Simulation summary

CsInMo2O8 (P-3m1, no. 164) by PBEsol => cell volume per atom 20.0 Å^3/atom